Simulation summary

Crystal & Symmetry & Functional & Remark & Result \\
\hline
FeCo2Sb & I4/mmm, #139 & HSE06 & doubtful: it relaxed to a cell whose proportions differ from the given one's by over 8% & average volume per atom 13.7 Å^3/atom \\
SrGeV2O8 & C2/m, #12 & PBEsol+U & - & calculated E_g 3.14 eV \\